Computed values

We ran harmonic transition-state theory on optB88-vdW//rev-vdW-DF2 on the step Al(acac)_ad → Al_ad + acac_ad on the Pt(111) slab (acac: acetylacetonate) (remark: the same calculation in rev-vdW-DF2 missed its lab check on barriers) and found that its log10 of the forward rate constant in s⁻¹ (200 °C) is -13.5, its log10 of the forward rate constant in s⁻¹ (300 °C) is -8.9, its log10 of the forward rate constant in s⁻¹ (400 °C) is -5.7 and its log10 of the backward rate constant in s⁻¹ (300 °C, per site at unit coverages) is 12.2.

When the pre-reaction complex of the gas-phase protolysis RuCl4 + HCOOH → Ru(HCOO)Cl3 + HCl (multiplicity: singlet) is calculated with ωB97M-V//ωB97X-D3(BJ) (remark: not checked against measurements; a ground state's spin is unsure), the enthalpy at 298 K relative to the separated reactants is -55.7 kJ/mol.

We ran PBEsol ΔSCF on r2SCAN+rVV10 geometries on a C atom (in C9H21O3Ti; bonded to H, O and 2 C; C-O 1.42 Å, C-C 1.52 Å) of the adsorbed product of the step Ti(OiPr)4 → Ti(OiPr)3* + OiPr* on clean (10-10) surface of wurtzite ZnO (coverage = 0.75/nm2) (remark: not checked against measurements; the product may have lower forms) and found that its core-level C 1s binding-energy shift (relative to C bonded to H, O and 2 C in gaseous Ti(OiPr)4) is 0.57 eV.

When the reaction GaCH3(g) + H* → GaH(CH3)* (insertion in a surface bond) at a surface Ge atom next to Ge on H-covered Si(001)-2×1 (2.36 nm² cell) is calculated with r2SCAN+rVV10, the change in the cell's outward dipole (at the transition state, from the surface before the step) is 0.08 e Å, the Hirshfeld charge of the reacting Ge atom (at the transition state) is 0.02 e, the Hirshfeld charge of the reacting H atom (at the transition state) is -0.08 e, the Hirshfeld charge of the reacting Ga atom (at the transition state) is 0.27 e and the change in the cell's outward dipole (with the products adsorbed, from the surface before the step) is 0.12 e Å.

We ran LAK on r2SCAN geometries on a Zn atom (bonded to 4 O; 3.78 Å from the defect) at interstitial H (charge +1; as a hydroxyl; nearest metals Zn at 2.2 Å, Zn at 2.3 Å, Zn at 2.5 Å, Zn at 2.8 Å and Zn at 2.9 Å) in amorphous indium-zinc oxide (1:5 In:Zn) (remark: such values missed their lab check; a learned potential made the glass) and found that its quadrupole coupling C_Q of ⁶⁷Zn is 18.6 MHz.

We ran optB88-vdW//rev-vdW-DF2 on the reaction Al(CH3CH(CH2)CH3)2(iPr-amd)* → Al(CH3CH(CH2)CH3)(iPr-amd)* + CH3CH(CH2)CH3* on Al-terminated NiAl(100) (iPr-amd: N,N'-diisopropylacetamidinate) (remark: the same calculation in rev-vdW-DF2 missed its lab check) and found that its activation barrier from the adsorbed reactant is 0.57 eV and its energy of the transition state relative to the gas-phase reactant is -1.66 eV.

We ran rev-vdW-DF2 on a single Ta adatom on bare β-Si3N4(0001) (remark: the same calculation in r2SCAN+rVV10 missed its lab check on barriers; the surface is metastable, as it has a lower form) and found that its hopping diffusion barrier in the easiest direction is 3.216 eV.

We ran HSE06 on r2SCAN geometries on AlP (F-43m) with S on 1.56% of the P sites (3.8×10²⁰ cm⁻³) (periodic array of neutral dopants, at the undoped r2SCAN lattice, no spin-orbit coupling) (remark: not checked against measurements) and found that its shift of the valence band edge on doping (aligned at the host's cores) is -0.022 eV, its spectral weight kept by the valence band edge is 97 %, its share of the valence band edge on S is 0.3 %, its shift of the conduction band edge on doping (aligned at the host's cores) is -0.044 eV, its spectral weight kept by the conduction band edge is 99 % and its share of the conduction band edge on S is 1.4 %.

We ran PBEsol ΔSCF on r2SCAN+rVV10 geometries on a C atom (in C7H9; bonded to 3 H and C) of the adsorbed product of the step Ru(EtCp)2 → Ru(EtCp)* + EtCp* on bare Ru(0001) (coverage 0.99 per nm²) (remark: its lab check passed, but had no case like this; the product may have lower forms) and found that its core-level C 1s binding energy (from the Fermi level, calibrated to one measured line) is 284.87 eV.

When titanium incorporated on the magnesium sublattice in B1 MgO (charge state +1, 1 unpaired electron, free-carrier scattering neglected, defect concentration 1 × 10²⁰ cm⁻³) is calculated with PBEsol (partly with r2SCAN force constants) + T-matrix and Boltzmann transport (remark: the same calculation in r2SCAN missed its lab check on dopants that give free carriers; leaves out scattering by the defect's spin or reorientation; sensitive to a small gap between the defect's levels), the mean phonon-defect scattering rate from the mass change alone (2 THz) is 0.11 ns⁻¹, the mean phonon-defect scattering rate from the mass change alone (3 THz) is 0.68 ns⁻¹, the mean phonon-defect scattering rate from the mass change alone (4 THz) is 3.2 ns⁻¹, the mean phonon-defect scattering rate from the mass change alone (6 THz) is 61 ns⁻¹, the mean phonon-defect scattering rate from the mass change alone (8 THz) is 40 ns⁻¹ and the mean phonon-defect scattering rate from the mass change alone (12 THz) is 15 ns⁻¹.

When a complex of aluminum incorporated on the zirconium sublattice and carbon incorporated on the oxygen sublattice in monoclinic O2Zr (charge +2, spin 1/2, on the O site with 3 Zr at a mean 2.09 Å, about C1 symmetry, nucleus: O with 1 C at 1.34 Å and 2 Zr at 2.10 to 2.36 Å, 1.34 Å from the atom with the most spin) is calculated with DD-PBE0 on HSE06 geometries, the isotropic ¹⁷O hyperfine coupling a is -9.18 MHz, the axial ¹⁷O hyperfine coupling b (A∥ = a + 2b) is -18.6 MHz, the quadrupole coupling eQVzz/h of ¹⁷O is -6.90 MHz and the net spin on the atom (in its Voronoi cell) is 0.111 electrons.

When the reaction RhCl(CO)2* + Al* → Rh(CO)2* + AlCl* on Rh(111) is calculated with harmonic transition-state theory on RPBE//rev-vdW-DF2 (remark: a ligand is bound by another atom than usual; the saddle is only one stage's, and another may be higher; DFT didn't follow the whole path), the log10 of the backward rate constant in s⁻¹ (300 °C, per site at unit coverages) is 1.5.